First-principles data

Formula  Space group  Case  Theory  Remark  Result
clean Cu(111) surface  -  reaction HfCl4 → HfCl3* + Cl* at a full inhibitor layer of diethyl sulfide (bound by Et2S → C4H9S* + ½ H2; 2.7 per nm²), 1.48 nm² cell, gas at 10 Pa  transition-state theory on rev-vdW-DF2//r2SCAN+rVV10  not checked against measurements; a higher saddle may lie on the way; the inhibitors move aside, over an unknown barrier; the product can fall back, so it assumes a further step that takes 1 s; with estimated vibrations  log10 of the net rate per site in s⁻¹, ignoring competing reactions (150 °C) -7.6; log10 of the net rate per site in s⁻¹, ignoring competing reactions (250 °C) -8.4; log10 of the net rate per site in s⁻¹, ignoring competing reactions (350 °C) -9.0
hydroxyl-covered monoclinic HfO$_{2}$($\bar{1}$11) with OH densities of 2.3 nm⁻² (terminal) and 2.3 nm⁻² (bridging)  -  surface O atom (bonded to Hf, and to Hf of the adsorbate; level with the adsorbate-free surface's top heavy atom) beside the adsorbed product of the step O-H* + O-HfI3* → (O)2HfI2* + HI (earlier: HfI4 binds at O-H and loses I as HI), coverage 0.76 per nm²  r2SCAN ΔSCF on r2SCAN+rVV10 geometries  its lab check passed, but had no case like this; the product may have lower forms  core-level O 1s binding energy (from the vacuum level of the adsorbate-free surface, calibrated to one measured line) 534.58 eV; core-level O 1s binding-energy shift (relative to the substrate's own line) -0.62 eV; initial-state part of the O 1s shift (relative to the substrate's own line) -0.60 eV; final-state (screening) part of the O 1s shift (relative to the substrate's own line) -0.02 eV
Si$_{28}$B$_{6}$P$_{4}$O$_{75}$ glass (a borophosphosilicate with Si, B and P in the atomic proportions 14:3:2)  -  reaction Si-O + HF → Si-F + H-O of one molecule with one Si-O bond, at one 1.6 Å bond picked for a low transition state, with the attacked Si bonded to 4 O, and the leaving O to 2 Si at an angle of 138° to the bond, in the product  r2SCAN+rVV10  the glass is a bond-switching model  distance from the attacked Si to the leaving O 2.53 Å; distance from the attacked Si to the molecule's F 1.59 Å; distance from the molecule's F to the transferred H 2.26 Å; distance from the leaving O to the transferred H 0.99 Å
gaseous Ta(NEtMe)⁺  -  quartet, rearranged, cation of: (ethylmethylamido)tantalum  ωB97M-V//ωB97X-D3(BJ)  the doublet is spin-contaminated, so the true gap may differ much; a ground state's spin is unsure  electronic energy of the doublet relative to the quartet 0.04 eV
gas-phase dissociative electron attachment e⁻ + Co(OMe)2 → Co(OMe)⁻ + OCH3  -  -  PBE0-D3(BJ)//ωB97X-D3(BJ)  not checked against measurements  thermochemical threshold energy at 0 K 2.54 eV
Hf-doped rocksalt Al$_{0.75}$Sc$_{0.25}$N with Hf on 12.5% of cation sites and charge-compensating cation vacancies on 4.17%  -  stress-free, one quasi-random Al28Sc12Hf6N48 cell  DFT-LDA  the same calculation in r2SCAN+rVV10 missed its lab check  energy relative to the wurtzite phase -30.3 meV per formula unit
non-crystalline InGaZnO$_{4}$  -  Ga atom (bonded to 4 O; 3.22 Å from the defect) at interstitial H (charge -1; as H on metal; nearest metals Zn at 1.8 Å, In at 2.0 Å, Ga at 2.8 Å, Ga at 3.1 Å and In at 3.2 Å)  r²SCAN  such values missed their lab check; a learned potential made the glass; usually not the lowest form at this charge  quadrupole coupling C_Q of ⁷¹Ga 18.7 MHz; field-gradient asymmetry η 0.37
dehydrated amorphous SiO$_{2}$ with strained, exposed Si sites and 1.4 free OH/nm²  -  C atom (in C4H8O; bonded to H, O and C, and to O of the surface) of reacted butanal (inserted into a surface Si-O bond), coverage 0.69 per nm²  r2SCAN on r2SCAN+rVV10 geometries  one small patch, and a learned potential made the glass; the surface is metastable, as it has a lower form; other products may be lower  Bader charge of C (ground state) 1.03 e; Bader charge of C (with the core hole, counting its charge) -0.02 e; adsorbate's gain of Bader electrons with the core hole (which overstates the charge transfer) 0.62
gas-phase dissociation Ge(OH)(hfac)⁺ → Ge(OH) + hfac⁺ (rearranged)  -  hfac: hexafluoroacetylacetonato  ωB97M-V//ωB97X-D3(BJ)  not checked against measurements  dissociation energy at 0 K 5.05 eV
the fcc Ir(111) / 2 atomic planes of hcp Ti(0001) / fcc Ir(111) junction  -  listed from the bottom up, matched at 16:13:16 surface cells, strained by up to 1.8%, each crystal's close-packed rows turned from the last one's by 14° then 14°, the two leads aligned  r²SCAN  an idealized interface; a layer is distorted or partly rebuilt; a lower structure may exist  interlayer spacing (between the Ti and the upper Ir) 1.83 Å; shortest Ti-Ir distance (between the Ti and the upper Ir) 2.36 Å
amorphous In-Zn-O with In:Zn = 1:5  -  Zn atom (bonded to 4 O; 2.67 Å from the defect) at an O vacancy holding one H (charge +1; as H on metal; the missing O was bonded to 1 In and 4 Zn; nearest metals Zn at 1.8 Å, Zn at 2.2 Å, In at 2.2 Å, Zn at 2.6 Å and Zn at 2.7 Å)  r²SCAN  not checked against measurements; a learned potential made the glass; without the cell's charged background, about 0.2 eV higher per unit of positive charge; with the core hole its sign may differ  initial-state Zn 1s binding-energy shift (relative to its element's mean in the defect-free film) 0.05 eV; initial-state Zn 1s binding-energy shift (relative to the same atom without the defect) -0.19 eV
VSi2  P6222  randomly placed V vacancies, 5.8 per 100 lattice sites, or 17% of the V sites  GGA-PBEsol  -  density of states at the Fermi level 0.41 states/(eV atom)
diamond cubic Si  Fd-3m  interstitial Li  r2SCAN with HSE06 band edges  a lower state may be missing  highest stable charge 1 e; lowest stable charge 0.00 e
fourth transition state in the aqueous cleavage of the Si-N bond of Si(NH2)3-NHSiH3 (a cluster model of silicon nitride) by acetic acid  -  3 further explicit waters, etchant at 1 mol/L, associative path; at this point: H transfer  B3LYP-D4/C-PCM  -  Si-N distance (bond to the leaving group) 1.921 Å; magnitude of the imaginary frequency 489 cm-1
loss of one H atom from adsorbed Ta(CH$_{3}$)$_{3}$Cl$_{2}$ to the surface, forming Ta(CH$_{2}$)(CH$_{3}$)$_{2}$Cl$_{2}$* and H*, on Si-terminated TaSi$_{2}$(10$\bar{1}$2)  -  -  harmonic transition-state theory on RPBE//rev-vdW-DF2  the barrier may be too low, as DFT didn't follow the whole path  log10 of the backward rate constant in s⁻¹ (300 °C, per site at unit coverages) 0.3; log10 of the reaction probability per collision from the gas (300 °C) -20.6
gas-phase reaction BiH3 + NH3 → BiH2(NH2) + H2  -  -  r2SCAN-D4//PBE0-D3(BJ)  not checked against measurements; the barrier from the reactants' complex may be much higher  activation enthalpy at 298 K (one step, from separated reactants) 154.8 kJ/mol
hexagonal GaN  -  interstitial Li, charge +1  r²SCAN  -  distance from Li to N (the 4th to 6th nearest N) 2.58 Å; stretching force constant between Li and N (the 4th to 6th nearest N) -0.9 eV/Å²
O in an interstitial site of the Σ3 (112)[1$\bar{1}$0] symmetrical tilt boundary in CsCl-structured RhAl  -  one solute atom per 0.87 nm²  RPBE  not checked against measurements  segregation energy from an interstitial site in bulk RhAl (negative if bound) (most stable site) -1.56 eV
Σ85 (13 1 0)[001] symmetric tilt grain boundary in bcc Mo  -  -  r²SCAN  -  shortest Mo-Mo distance 2.55 Å
amorphous Al$_{2}$O$_{3}$ with 7.2 OH/nm²  -  reaction O-H* + MoO2Cl2 → O-MoO2Cl* + HCl at a full inhibitor layer of 1,2-ethanedithiol (bound by ethanedithiol + OH* → C2H5S2* + H2O; 2.7 per nm²), 1.11 nm² cell  r2SCAN+rVV10  one patch of a glass that a learned potential made; the slab has a lower form  Bader charge of the reacting O atom at the transition state -1.30 e; Bader charge of the reacting H atom at the transition state 0.47 e; Bader charge of the reacting Mo atom at the transition state 2.57 e; Bader charge of the reacting Cl atom at the transition state -0.50 e
NiAl  Pm$\bar{3}$m, #221  (2 2 $\bar{1}$) surface plane, unreconstructed, vicinal to (110), second lowest-energy edge termination in PBEsol at midway chemical potentials, whose least coordinated atom is Ni with 7 neighbours, with 0.5 fewer Al atoms per period than the crystal and its terraces would have  GGA-PBEsol  not checked against measurements  surface energy (chemical potentials midway between the pure elements' limits) 2.32 J/m²
the gas-phase dissociative electron attachment e⁻ + CH2tBu → tBu + CH2⁻  -  parent molecule: neopentyl radical  PBE0-D3(BJ)//ωB97X-D3(BJ)  not checked against measurements  thermochemical threshold energy at 0 K 3.36 eV
reaction Ru(cymene)(tmm)* + O* → Ru(cymene)* + CH2C(CH2)CH2O* on Ru(0001)  -  cymene: p-cymene, tmm: trimethylenemethane  rev-vdW-DF2  this method puts whole depositions too far uphill  reaction energy (each species adsorbed separately) -1.79 eV
gas-phase dissociation MoCl3(NEtMe) → MoCl2(NEtMe) + Cl  -  -  ωB97M-V//ωB97X-D3(BJ)  not checked against measurements  bond dissociation energy at 0 K 3.39 eV
bulk GaAs (F-43m) in which 3.7% of the arsenic sites are occupied by sulfur (impurity density 8.1×10²⁰ cm⁻³)  -  periodic array of neutral dopants, at the undoped r2SCAN lattice, no spin-orbit coupling  HSE06 on r2SCAN geometries  not checked against measurements  Fermi level above the conduction band edge (undoped host with as many electrons in rigid bands) 0.765 eV; density of states at the Fermi level (undoped host with as many electrons in rigid bands) 5.6e+21 per eV per cm³
surface reaction CHCHCHCCHO(ads) + O(ads) → CCHCHCCHO(ads) + OH(ads) on Ir(111)  -  -  rev-vdW-DF2  -  C-H distance in the transition state (breaking bond) 1.40 Å; H-O distance in the transition state (forming bond) 1.24 Å; magnitude of the transition state's imaginary frequency (rigid slab) 1555 cm-1; net Bader charge on the adsorbate in the transition state -1.19 e; zero-point correction to the forward barrier -0.14 eV
atomic N adsorbed on Mo/N-terminated β-Mo2N(001)  -  -  optB88-vdW//rev-vdW-DF2  the same calculation in rev-vdW-DF2 missed its lab check  formation energy (against NH3(g) and H2(g)) -0.50 eV
reaction WOCl4(g) + 7 SiHCl3(g) → WSi2(s) + 4 SiCl4(g) + SiCl3OH(g) + 6 HCl(g)  -  -  optB88-vdW//rev-vdW-DF2  this method missed its lab check, putting depositions too far uphill  electronic reaction energy 1.83 eV; reaction free energy with each gas at 1 bar (200 °C) 0.37 eV; reaction free energy with each gas at 1 bar (300 °C) 0.07 eV; reaction free energy with each gas at 1 bar (400 °C) -0.23 eV
O-site N dopant in amorphous InGaZnO (In/Ga/Zn = 4/1/1)  -  at an O site originally bonded to In at 2.07 Å, In at 2.10 Å, In at 2.23 Å  HSE  a learned potential made the glass; not checked against measurements, and a related check on crystals missed; one site in one model  reaction energy of filling the O vacancy (negative if favourable) (from ½N2, charge 0 when empty and -1 when filled, Fermi level at the conduction band minimum) 1.38 eV; reaction energy of filling the O vacancy (negative if favourable) (from ½N2, charge +2 when empty and -1 when filled, Fermi level at the conduction band minimum) 1.91 eV
Si$_{3}$N$_{4}$  P6$_{3}$/m, #176  β-Si3N4-type structure, in shear on (0001) along [-12-10], other stresses relaxed  HSE06 on r2SCAN geometries  the same calculation in r2SCAN missed its lab check  ideal shear strength (estimated at r2SCAN's peak strain) 30.1 GPa
a-In–Ga–Zn–O with cation ratio In:Ga:Zn = 2:1:1  -  In atom (bonded to 6 O; 3.76 Å from the defect) at an O vacancy holding one H (charge +1; as H on metal; the missing O was bonded to 1 In, 1 Ga and 1 Zn; nearest metals Zn at 1.7 Å, In at 2.1 Å, Ga at 2.5 Å, Ga at 3.0 Å and Zn at 3.6 Å)  r²SCAN  such values missed their lab check, which had only other elements; a learned potential made the glass; includes a lasting rearrangement of the glass  quadrupole coupling C_Q of ¹¹⁵In -204 MHz; field-gradient asymmetry η 0.51
gas-phase ion-pair formation e⁻ + SnH3(SMe) → SnH2(SMe)⁺ + H⁻ + e⁻  -  -  CCSD(T)//ωB97X-D3(BJ)  not checked against measurements  thermochemical threshold energy at 0 K 9.40 eV